Computed values

With CCSD(T)//ωB97X-D3(BJ), we obtain for the bimolecular gas-phase addition step BCl3 + WOCl4 → W(BCl2O)Cl5 (remark: not checked against measurements) a reaction enthalpy at 298 K of -3.9 kJ/mol. With HISS, we obtain for near-interface oxygen vacancy in a-SiO2/a-InGaZnO4, structural model 2 (distance from interface 1 into the amorphous InGaZnO4: 0.5 Å) (remark: one site in one model; shallow levels aren't counted; includes a wider rearrangement of the stack; a lower structure may be missing) a stable charge with the Fermi level at the VBM of amorphous InGaZnO4 of 2 e and a stable charge with the Fermi level at the CBM of amorphous InGaZnO4 of 0.00 e. Calculations on an extra Rh atom in amorphous Ta50C25N25 (relaxed from the largest voids, mean over sites) with PBEsol on r2SCAN geometries (remark: not checked against measurements; a learned potential made the glass; the glass settled further at some sites) yield a solution energy (against bulk Rh) of -0.27 eV. Calculations on V_O in a-In-Ga-Zn-O (In:Ga:Zn = 2:3:1) with HSE06 (relaxed in HSE06) (remark: a learned potential made the glass; not checked against measurements) yield a standard deviation over sites of the lowest single-hop barrier (charge +2, the vacancy moves) of 0.48 eV. Calculations on the F + V system (two neutral atoms in free space) (lowest electronic state obtained, classical binary collision, repulsive part of the potential only, energy in the centre-of-mass frame) with scalar-relativistic ωB97M-V (remark: not checked against measurements) yield a momentum-transfer cross section (at 100 eV) of 2.15 Å², a momentum-transfer cross section (at 300 eV) of 1.25 Å², a momentum-transfer cross section (at 1000 eV) of 0.617 Å² and a momentum-transfer cross section (at 3000 eV) of 0.260 Å². Calculations on the reaction Al(CH3CH(CH2)CH3)3Cl* → Al(CH3CH(CH2)CH3)2Cl* + CH3CH(CH2)CH3* on Al/Co-terminated CoAl(110) with RPBE//rev-vdW-DF2 (remark: this method puts whole depositions too far uphill) yield a reaction energy (each species adsorbed separately) of -0.99 eV. With HSE06 on r2SCAN geometries, we obtain for an O atom (bonded to 2 Ga and 1 Zn at 1.81 to 1.94 Å) in amorphous ternary oxide containing gallium and zinc in a mole ratio of 1 to 1 (quenched, defect-free, sample ID 2) (remark: such values missed their lab check; a learned potential made the glass) a quadrupole coupling C_Q of ¹⁷O of 5.89 MHz. Calculations on the band of the wag of CH2 bonded to C and N (mixed with the umbrella of CH3 bonded to C; 3 modes per cell) at the reacting site after the step O-H* + Hf(NEtMe)4 → O-Hf(NEtMe)3* + HNEtMe on Ge(100)-(2×1) with coadsorbed OH and H (one pair per dimer, all OH along one edge of the dimer row) (cell area 1.3 nm²) with PBEsol (remark: not checked against measurements; the product may have lower forms; rough, from few k-points) yield an infrared intensity (per cell, summed over both in-plane directions) of 5.5 km/mol. Calculations on Au substituting for Ti in amorphous Ti42Si8N50 (sample mean, one value per site) with RPBE on r2SCAN geometries (remark: not checked against measurements; a learned potential made the glass; some hops don't start from their lowest state; sites were chosen for an easy hop of the host's atom) yield a barrier to hop into a neighbouring Ti vacancy of 0.51 eV. Calculations on Rh on W's site in amorphous W50Si20N30 (mean over sites) with RPBE on r2SCAN geometries (remark: not checked against measurements; a learned potential made the glass) yield a substitution energy (against bulk Rh and bulk W) of 0.13 eV. Calculations on rutile TiO2 with 1 Ti replaced by Dy and 1 by Ta in a supercell of 8 formula units (most stable configuration found, cell and ions fully relaxed, Cm symmetry) with r2SCAN+rVV10 (remark: not checked against measurements; 4f levels left out) yield a share of O in the valence band edge of 0.98 and a share of Ti in the conduction band edge of 0.92. With transition-state theory on HSE06-D3(BJ)//r2SCAN+rVV10, we obtain for the reaction Si-H* + ZrCl4 → Si-ZrCl3* + HCl (ligand exchange on a hydrogen-ended surface) on H-passivated Si(100)-(2×1), each dimer atom bonded to one H (1.18 nm² surface cell) (remark: not checked against measurements; the products lie above the transition state) a log10 of the rate of crossing the barrier in s⁻¹ (from the gas at 1 Torr, per free site, 100 °C) of -10.2, a log10 of the rate of crossing the barrier in s⁻¹ (from the gas at 1 Torr, per free site, 200 °C) of -7.6, a log10 of the rate of crossing the barrier in s⁻¹ (from the gas at 1 Torr, per free site, 300 °C) of -5.9, a log10 of the rate of crossing the barrier in s⁻¹ (from the gas at 1 Torr, per free site, 400 °C) of -4.7, a log10 of the rate constant of crossing the barrier in s⁻¹ (from the adsorbed state, 100 °C) of -7.6 and a log10 of the rate constant of crossing the barrier in s⁻¹ (from the adsorbed state, 200 °C) of -3.2. With LAK on r2SCAN geometries, we obtain for an O atom (bonded to 3 In and 1 Ga; 3.96 Å from the defect) at interstitial H (charge -1; as H on metal; nearest metals Ga at 1.6 Å, In at 2.1 Å, Ga at 2.9 Å, Ga at 3.3 Å and Ga at 3.7 Å) in amorphous In-Ga-Zn oxide (In:Ga:Zn = 2:1:1) (remark: such values missed their lab check; a learned potential made the glass; usually not the lowest form at this charge; includes a lasting rearrangement of the glass; the sign means little, as η is near 1) a quadrupole coupling C_Q of ¹⁷O of 1.55 MHz. With ωB97M-V//ωB97X-D3(BJ), we obtain for the gas-phase ion-pair formation e⁻ + AlMe2(AsH3) → AlMe(AsH3)⁺ + CH3⁻ + e⁻ (remark: not checked against measurements) a thermochemical threshold energy at 0 K of 8.72 eV. Calculations on the reaction MoCl5 → MoCl4* + Cl* at a full inhibitor layer of acetylacetone (enol) (bound by Hacac → C5H7O2* + H*; 2.6 per nm²) on bare C54-TiSi2(001) (1.57 nm² cell, gas at 10 Pa) with transition-state theory on rev-vdW-DF2//r2SCAN+rVV10 (remark: not checked against measurements; an unconfirmed saddle; each molecule is taken to wait as the bound ion; its electronic state is in doubt; the adsorbed precursor is ionized, so this holds only at about one per cell; the inhibitors move aside, over an unknown barrier; the slab has a lower form; with estimated vibrations) yield a Arrhenius activation energy of the reaction from the adsorbed state (400 °C) of 0.01 eV, a log10 of the rate constant of the reaction from the adsorbed state in s⁻¹ (400 °C) of 10.6 and a log10 of the forward rate per site in s⁻¹, ignoring the reverse reaction (400 °C) of 4.1. With transition-state theory on HSE06-D3(BJ)//r2SCAN+rVV10, we obtain for the reaction O-H* + ZrCl4 → O-ZrCl3* + HCl (first ligand exchange) on hydroxylated wurtzite ZnO(10-10), with 3.0 terminal OH, 3.0 bridging OH and 3.0 H2O per nm² (1.34 nm² surface cell) (remark: r2SCAN+rVV10 missed its lab check on barriers; other bonds change too; the saddle may be that of another motion) a log10 of the rate constant of crossing the barrier in s⁻¹ (from the adsorbed state, 100 °C) of -4.8, a log10 of the rate constant of crossing the barrier in s⁻¹ (from the adsorbed state, 200 °C) of -1.3, a log10 of the rate constant of crossing the barrier in s⁻¹ (from the adsorbed state, 300 °C) of 1.0 and a log10 of the rate constant of crossing the barrier in s⁻¹ (from the adsorbed state, 400 °C) of 2.6. Calculations on a free-standing (001) film of 6 cation layers cut from polar orthorhombic (Pca21) HfO2 (polar axis c, 1×2 cell, with 2 × (OH⁻ added on the positive face and H⁺ added on the negative face), doped with 1 Be for Hf and 1 O vacancy per 52 Å² cell, dopants in the outermost cation layer at the polarization's negative face) with r2SCAN+rVV10 (remark: this method missed its lab check; includes a lasting rearrangement of the host; the doped film is only metastable with the dopants in the middle) yield a segregation energy from the film's middle (negative if favorable) of -2.148 eV per Be. Calculations on Ta(NH3)F3* dissociation to Ta(NH2)F3* + H* over ε-TaN(10-11) with N termination with RPBE//rev-vdW-DF2 yield an activation barrier from the adsorbed reactant of 0.87 eV. Calculations on the aqueous cleavage of the Si-Ge bond of Si(OSiH3)3-GeH3 (a cluster model of SiGe under its native oxide) by HF (3 additional explicit H₂O, etchant at 1 mol L⁻¹, associative reaction path) with PBE0-D3(BJ)/SMD//B3LYP-D4 (remark: this method missed its lab check; a structure keeps a stray imaginary mode) yield a Gibbs energy of the second intermediate relative to the separated reactants (with the bond broken and a new group on the center, 25 °C) of 43.0 kJ/mol. With r²SCAN, we obtain for an O atom (bonded to 3 In and 1 Zn; 3.37 Å from the defect) at interstitial H (charge -1; as H on metal; nearest metals Zn at 1.6 Å, Ga at 2.0 Å, Zn at 3.0 Å, Zn at 3.1 Å and In at 3.2 Å) in InGaZnO4 in a low-density amorphous state at 5.53 g/cm³ (remark: not checked against measurements; a learned potential made the glass; usually not the lowest form at this charge; without the cell's charged background, about 0.2 eV higher per unit of positive charge; with the core hole its sign may differ) an initial-state O 1s binding-energy shift (relative to its element's mean in the defect-free film) of -0.12 eV and an initial-state O 1s binding-energy shift (relative to the same atom without the defect) of -0.21 eV. With PBEsol ΔSCF on r2SCAN geometries, we obtain for the (Si_Ga–F_i) defect complex in wurtzite GaN (P6_3mc, #186) (charge 0, atom: N with 1 Si at 1.83 Å, 3 Ga at 1.95 to 2.09 Å and 1 F at 2.30 Å, 1.8 Å from the defect) (remark: such values missed their lab check) a core-level N 1s binding-energy shift (relative to the perfect crystal) of 0.05 eV. With harmonic transition-state theory on r2SCAN+rVV10//rev-vdW-DF2, we obtain for decomposition of surface-bound CH to atomic C and H on the aluminum-terminated (110) facet of Al3Ti (remark: the same calculation in rev-vdW-DF2 missed its lab check on barriers) a log10 of the forward rate constant in s⁻¹ (200 °C) of 0.3, a log10 of the forward rate constant in s⁻¹ (300 °C) of 2.6, a log10 of the forward rate constant in s⁻¹ (400 °C) of 4.2 and a log10 of the backward rate constant in s⁻¹ (300 °C, per site at unit coverages) of 9.2. With HSE06-D3(BJ)//r2SCAN+rVV10, we obtain for the reaction O-H* + (O)2SiH(NMe2)* → (O)3SiH* + HNMe2 (later ligand exchange; following O-H* + SiH(NMe2)3 → O-SiH(NMe2)2* + HNMe2 and then O-H* + O-SiH(NMe2)2* → (O)2SiH(NMe2)* + HNMe2; the grafted Si is bonded to two O of the surface) on amorphous SiO2 with 4.1 OH per nm² (1.45 nm² cell) (remark: r2SCAN+rVV10 missed its lab check on barriers; may be largely strain; one patch of a glass that a learned potential made) an activation barrier of 0.67 eV, a reverse barrier (from the adsorbed products) of 0.40 eV and an overall barrier (largest rise from any state to a later one, desorption included) of 1.83 eV. With r2SCAN with semicore states, we obtain for a Zn atom (bonded to 4 O at 1.89 to 2.01 Å) in amorphous multicomponent oxide with In, Ga and Zn cations in a mole ratio of 1:3:2 (quenched, defect-free, sample ID 1) (remark: such values missed their lab check; a learned potential made the glass; the sign means little, as η is near 1) a quadrupole coupling C_Q of ⁶⁷Zn of 17.6 MHz.